Computed values

Mn₄O₉Ta₂ (No. 9) was studied in r2SCAN+U shifted to the HSE06 gap, where its lowest photon energy with direct absorption coefficient α_dir ≥ 1 μm⁻¹ equals 4.07 eV, its calculated onset–gap separation (E_onset − E_gap) equals 0.08 eV, its lowest photon energy with direct absorption coefficient α_dir ≥ 10 μm⁻¹ equals 4.29 eV, its direct absorption coefficient at 589 nm equals 0.00 per μm and its η_max of an ideal 0.5 μm thick solar cell (direct transitions only) equals 0.0 %.
LiGeF5 (C2/c) was studied in r2SCAN shifted to the HSE06 gap, where its lowest photon energy with direct absorption coefficient α_dir ≥ 1 μm⁻¹ equals 8.67 eV, its calculated onset–gap separation (E_onset − E_gap) equals 0.56 eV, its lowest photon energy with direct absorption coefficient α_dir ≥ 10 μm⁻¹ equals 9.02 eV, its direct absorption coefficient at 589 nm equals 0.00 per μm and its η_max of an ideal 0.5 μm thick solar cell (direct transitions only) equals 0.0 %.
Within r2SCAN+rVV10 shifted to the HSE06 gap, C₁₅H₉N₃O₂ (No. 2) is found to have a lowest photon energy with direct absorption coefficient α_dir ≥ 1 μm⁻¹ of 3.38 eV, a calculated onset–gap separation (E_onset − E_gap) of 0.04 eV, a lowest photon energy with direct absorption coefficient α_dir ≥ 10 μm⁻¹ of 3.39 eV, a direct absorption coefficient at 589 nm of 0.00 per μm and a η_max of an ideal 0.5 μm thick solar cell (direct transitions only) of 1.8 %.
Within r2SCAN shifted to the HSE06 gap, gallium antimonate (No. 109) is found to have a lowest photon energy with direct absorption coefficient α_dir ≥ 1 μm⁻¹ of 3.50 eV, a calculated onset–gap separation (E_onset − E_gap) of 0.66 eV, a lowest photon energy with direct absorption coefficient α_dir ≥ 10 μm⁻¹ of 5.21 eV, a direct absorption coefficient at 589 nm of 0.00 per μm and a η_max of an ideal 0.5 μm thick solar cell (direct transitions only) of 1.1 %.